DFT results

At the r²SCAN level, Na4U3RuN8 (R-3m, No. 166) shows a distance to the next valence band of 0.16 eV.

According to r²SCAN+rVV10, C10H6Cd2O10 (C2/c, No. 15) has an electrons per atom (filled shells, Cd 4d) of 10, a band centre from the valence band top (filled shells, Cd 4d) of -6.15 eV, an electrons per atom (filled shells, H 1s) of 0.5, a band centre from the valence band top (filled shells, H 1s) of -6.06 eV, an electrons per atom (filled shells, C 2p) of 2.4 and a band centre from the valence band top (filled shells, C 2p) of -4.94 eV.